Calculated properties

Mn on B's site in BN (F-43m) (charge +1, spin 1/2, about D2d symmetry, nucleus: B with 4 N at 1.55 to 1.57 Å, 4.44 Å from the atom with the most spin, mean of 4 alike) was studied in DD-PBE0 on HSE06 geometries, where its isotropic hyperfine parameter a for ¹¹B equals 0.35 MHz, its axial part b of the boron-11 hyperfine tensor (where A∥ = a + 2b) equals 0.28 MHz, its nuclear quadrupole coupling constant of ¹¹B equals -0.16 MHz and its Voronoi spin population of the atom equals 0.000 electrons.